Computed values

formula & system & theory & remark & result \\
\hline
a free-standing (011) film of 8 cation layers cut from polar orthorhombic (Pca21) ZrO2 & polar axis c, with 1 × (O²⁻ added on the positive face and O²⁻ taken off on the negative face) per 38 Å² cell & r²SCAN+rVV10 & the same calculation in HSE06 missed its lab check; it may have no barrier to the lower form; only metastable; the k-mesh can miss a band edge & ionisation energy I from bulk E_v at the surface with positive bound charge 7.22 eV; ionisation energy from the bulk band edge (polarisation's negative face) 5.79 eV \\
substrate-free HfO2 film with a thickness of 3 cation layers, cut parallel to the (010) plane of the polar Pca21 crystal & polar axis [001], no adsorbates & r²SCAN+rVV10 & the same calculation in HSE06 missed its lab check; it may have no barrier to the lower form; only metastable; the k-mesh can miss a band edge & ionisation energy from the bulk band edge (face with the higher vacuum level) 8.13 eV; ionization energy from the bulk VBM at the surface with the lower vacuum level 7.91 eV \\
a free-standing (110) film of 8 cation layers cut from polar orthorhombic (Pca21) Hf0.5Zr0.5O2 & polar axis c, Hf and Zr in alternate planes, with 3 HF taken up on each face per 37 Å² cell & one-shot HSE06 on r²SCAN+rVV10 orbitals and geometries & not checked against measurements; sensitive to the arrangement of H; the k-mesh can miss a band edge & ionisation energy (mean of both faces) 8.68 eV; electron affinity averaged over both surfaces 2.73 eV; calculated band gap (counting any surface states) 5.94 eV \\
substrate-free HfO2 film 6 cation layers thick, cut parallel to the (-111) plane of the monoclinic P21/c crystal & bare, doped with 1 Y for Hf and 1 interstitial H per 44 Å² cell, dopants in the second cation layer & one-shot HSE06 on r²SCAN+rVV10 orbitals and geometries & not checked against measurements; the k-mesh can miss a band edge & ionization energy of the surface near the dopants 7.51 eV; energy from the valence band maximum to the vacuum level at the far face 7.45 eV; electron affinity of the surface near the dopants 2.19 eV; electron affinity E_ea of the film face away from the dopants 2.13 eV; calculated band gap (counting any surface states) 5.31 eV \\